{"formula": "Zn3CrN4", "sg": "Pmn21", "xc": "r²SCAN", "highest phonon frequency [cm-1]": 864, "highest longitudinal phonon frequency at gamma [cm-1]": 864, "mean phonon frequency [cm-1]": 386, "Debye temperature of the mean phonon frequency [K]": 740, "widest phonon gap [cm-1]": 118, "zero point energy [meV/atom]": 71.7}
{"formula": "BaBPO5", "sg": "P3121", "xc": "r²SCAN", "highest phonon frequency [cm-1]": 1249, "highest longitudinal phonon frequency at gamma [cm-1]": 1249, "mean phonon frequency [cm-1]": 528, "Debye temperature of the mean phonon frequency [K]": 1014, "widest phonon gap [cm-1]": 44, "zero point energy [meV/atom]": 98.3}
{"formula": "BaFe2As2", "sg": "I4/mmm", "xc": "r²SCAN", "remark": "may be too low, without LO-TO splitting", "highest phonon frequency [cm-1]": 266}
{"formula": "TlBa3US6", "sg": "R-3c", "xc": "r²SCAN+rVV10", "highest phonon frequency [cm-1]": 335, "mean phonon frequency [cm-1]": 144, "Debye temperature of the mean phonon frequency [K]": 277, "widest phonon gap [cm-1]": 33, "zero point energy [meV/atom]": 26.8, "isochoric specific heat at 298 K [J/(g K)]": 0.249}
{"formula": "Zn3Al2SeS5", "sg": "R3", "xc": "r²SCAN", "highest phonon frequency [cm-1]": 477, "highest longitudinal phonon frequency at gamma [cm-1]": 477, "mean phonon frequency [cm-1]": 234, "Debye temperature of the mean phonon frequency [K]": 449, "widest phonon gap [cm-1]": 44, "zero point energy [meV/atom]": 43.5}
{"formula": "BaGa2O4", "sg": "Cmc21", "xc": "r²SCAN", "highest phonon frequency [cm-1]": 834, "highest longitudinal phonon frequency at gamma [cm-1]": 834, "mean phonon frequency [cm-1]": 333, "Debye temperature of the mean phonon frequency [K]": 639, "widest phonon gap [cm-1]": 64, "zero point energy [meV/atom]": 62.0}
{"formula": "KInBr4", "sg": "Pnna", "xc": "r²SCAN+rVV10", "highest phonon frequency [cm-1]": 252, "highest longitudinal phonon frequency at gamma [cm-1]": 252, "mean phonon frequency [cm-1]": 101, "Debye temperature of the mean phonon frequency [K]": 195, "widest phonon gap [cm-1]": 57, "zero point energy [meV/atom]": 18.9}
{"formula": "NdMnSbO", "sg": "P4/nmm", "xc": "r²SCAN", "highest phonon frequency [cm-1]": 512, "highest longitudinal phonon frequency at gamma [cm-1]": 495, "mean phonon frequency [cm-1]": 196, "Debye temperature of the mean phonon frequency [K]": 377, "widest phonon gap [cm-1]": 62, "zero point energy [meV/atom]": 36.5}
{"formula": "Ba2MnO3", "sg": "C2/c", "xc": "r²SCAN+U", "highest phonon frequency [cm-1]": 606, "highest longitudinal phonon frequency at gamma [cm-1]": 606, "mean phonon frequency [cm-1]": 221, "Debye temperature of the mean phonon frequency [K]": 424, "widest phonon gap [cm-1]": 71, "zero point energy [meV/atom]": 41.1}
{"formula": "Ba3Sc2TeO9", "sg": "P63mc", "xc": "r²SCAN", "highest phonon frequency [cm-1]": 804, "highest longitudinal phonon frequency at gamma [cm-1]": 804, "mean phonon frequency [cm-1]": 311, "Debye temperature of the mean phonon frequency [K]": 596, "widest phonon gap [cm-1]": 30, "zero point energy [meV/atom]": 57.8}
{"formula": "Cu4O(PO4)2", "sg": "Pnma", "xc": "r²SCAN", "highest phonon frequency [cm-1]": 1246, "highest longitudinal phonon frequency at gamma [cm-1]": 1246, "mean phonon frequency [cm-1]": 439, "Debye temperature of the mean phonon frequency [K]": 842, "widest phonon gap [cm-1]": 277, "zero point energy [meV/atom]": 81.6}
{"formula": "Sc2CO", "sg": "R-3m", "xc": "r²SCAN", "remark": "may be too low, without LO-TO splitting", "highest phonon frequency [cm-1]": 714}
{"formula": "Cu3VTe2S2", "sg": "Cmm2", "xc": "r²SCAN", "highest phonon frequency [cm-1]": 443, "highest longitudinal phonon frequency at gamma [cm-1]": 439, "mean phonon frequency [cm-1]": 189, "Debye temperature of the mean phonon frequency [K]": 363, "widest phonon gap [cm-1]": 85, "zero point energy [meV/atom]": 35.2}
{"formula": "AlB2-type TaB2", "xc": "r²SCAN", "highest phonon frequency [cm-1]": 829, "mean phonon frequency [cm-1]": 458, "Debye temperature of the mean phonon frequency [K]": 879, "widest phonon gap [cm-1]": 241, "zero point energy [meV/atom]": 85.3, "isochoric specific heat at 298 K [J/(g K)]": 0.243, "lab value": "Debye temperature = 452 K (calorimetric, low temperature, acoustic modes only convention, low-temperature heat capacity)"}
{"formula": "MnIn(BF4)2", "sg": "P-3m1", "xc": "r²SCAN+U", "remark": "has imaginary modes; may be too low, without LO-TO splitting", "highest phonon frequency [cm-1]": 1142}
{"formula": "RbNa2AuO2", "sg": "Pnnm", "xc": "r²SCAN", "highest phonon frequency [cm-1]": 624, "highest longitudinal phonon frequency at gamma [cm-1]": 624, "mean phonon frequency [cm-1]": 212, "Debye temperature of the mean phonon frequency [K]": 406, "widest phonon gap [cm-1]": 158, "zero point energy [meV/atom]": 39.4}
{"formula": "RbZn4P3", "sg": "P4/mmm", "xc": "r²SCAN", "highest phonon frequency [cm-1]": 326, "mean phonon frequency [cm-1]": 164, "Debye temperature of the mean phonon frequency [K]": 315, "widest phonon gap [cm-1]": 0, "zero point energy [meV/atom]": 30.5, "isochoric specific heat at 298 K [J/(g K)]": 0.424}
{"formula": "CaAgP", "sg": "Pnma", "xc": "r²SCAN", "highest phonon frequency [cm-1]": 296, "highest longitudinal phonon frequency at gamma [cm-1]": 295, "mean phonon frequency [cm-1]": 165, "Debye temperature of the mean phonon frequency [K]": 316, "widest phonon gap [cm-1]": 10, "zero point energy [meV/atom]": 30.6}
{"formula": "Ru2SbAs3", "sg": "Pm", "xc": "r²SCAN", "highest phonon frequency [cm-1]": 318, "highest longitudinal phonon frequency at gamma [cm-1]": 318, "mean phonon frequency [cm-1]": 194, "Debye temperature of the mean phonon frequency [K]": 372, "widest phonon gap [cm-1]": 0, "zero point energy [meV/atom]": 36.1}
{"formula": "Cu2CdSnSe2S2", "sg": "C2", "xc": "r²SCAN", "remark": "may be too low, without LO-TO splitting", "highest phonon frequency [cm-1]": 331}
{"formula": "AgAsSe2", "sg": "R-3m", "xc": "r²SCAN", "remark": "has imaginary modes; may be too low, without LO-TO splitting", "highest phonon frequency [cm-1]": 216}
{"formula": "HfTaMoO6", "sg": "P-31c", "xc": "r²SCAN+U", "highest phonon frequency [cm-1]": 753, "mean phonon frequency [cm-1]": 367, "Debye temperature of the mean phonon frequency [K]": 704, "widest phonon gap [cm-1]": 40, "zero point energy [meV/atom]": 68.3, "isochoric specific heat at 298 K [J/(g K)]": 0.307}
{"formula": "YBi2O4Br", "sg": "P4/mmm", "xc": "r²SCAN", "highest phonon frequency [cm-1]": 581, "mean phonon frequency [cm-1]": 256, "Debye temperature of the mean phonon frequency [K]": 491, "widest phonon gap [cm-1]": 0, "zero point energy [meV/atom]": 47.6, "isochoric specific heat at 298 K [J/(g K)]": 0.262}
{"formula": "CaIr2O6", "sg": "Pnma", "xc": "r²SCAN", "remark": "may be too low, without LO-TO splitting", "highest phonon frequency [cm-1]": 687}
{"formula": "paraelectric SbSI", "sg": "Pnma", "xc": "r²SCAN+rVV10", "highest phonon frequency [cm-1]": 331, "highest longitudinal phonon frequency at gamma [cm-1]": 331, "mean phonon frequency [cm-1]": 136, "Debye temperature of the mean phonon frequency [K]": 261, "widest phonon gap [cm-1]": 62, "zero point energy [meV/atom]": 25.3}
{"formula": "K2B2S7", "sg": "C2/c", "xc": "r²SCAN", "highest phonon frequency [cm-1]": 749, "mean phonon frequency [cm-1]": 302, "Debye temperature of the mean phonon frequency [K]": 579, "widest phonon gap [cm-1]": 149, "zero point energy [meV/atom]": 56.1, "isochoric specific heat at 298 K [J/(g K)]": 0.683}
{"formula": "Ba3Al2S6", "sg": "C2/c", "xc": "r²SCAN+rVV10", "highest phonon frequency [cm-1]": 520, "highest longitudinal phonon frequency at gamma [cm-1]": 520, "mean phonon frequency [cm-1]": 205, "Debye temperature of the mean phonon frequency [K]": 393, "widest phonon gap [cm-1]": 66, "zero point energy [meV/atom]": 38.1}
{"formula": "ordered Sr0.625Ca0.375Te", "sg": "R-3m", "xc": "r²SCAN+rVV10", "highest phonon frequency [cm-1]": 206, "highest longitudinal phonon frequency at gamma [cm-1]": 206, "mean phonon frequency [cm-1]": 108, "Debye temperature of the mean phonon frequency [K]": 207, "widest phonon gap [cm-1]": 0, "zero point energy [meV/atom]": 20.1}
{"formula": "Mg3SbN", "sg": "Pm-3m", "xc": "r²SCAN", "highest phonon frequency [cm-1]": 540, "highest longitudinal phonon frequency at gamma [cm-1]": 530, "mean phonon frequency [cm-1]": 257, "Debye temperature of the mean phonon frequency [K]": 492, "widest phonon gap [cm-1]": 0, "zero point energy [meV/atom]": 47.7}
{"formula": "RbK2Br3", "sg": "P-3m1", "xc": "r²SCAN+rVV10", "highest phonon frequency [cm-1]": 162, "highest longitudinal phonon frequency at gamma [cm-1]": 162, "mean phonon frequency [cm-1]": 88, "Debye temperature of the mean phonon frequency [K]": 169, "widest phonon gap [cm-1]": 0, "zero point energy [meV/atom]": 16.4}
{"formula": "Cd(H2PO4)2·2H2O", "sg": "P21/c", "xc": "r²SCAN+rVV10", "highest phonon frequency [cm-1]": 3394, "highest longitudinal phonon frequency at gamma [cm-1]": 3394, "mean phonon frequency [cm-1]": 921, "Debye temperature of the mean phonon frequency [K]": 1767, "widest phonon gap [cm-1]": 1004, "zero point energy [meV/atom]": 171.3}
{"formula": "C10H14CdN4O4", "sg": "P-1", "xc": "r²SCAN+rVV10", "highest phonon frequency [cm-1]": 3269, "mean phonon frequency [cm-1]": 1104, "Debye temperature of the mean phonon frequency [K]": 2117, "widest phonon gap [cm-1]": 1412, "zero point energy [meV/atom]": 205.2, "isochoric specific heat at 298 K [J/(g K)]": 0.882}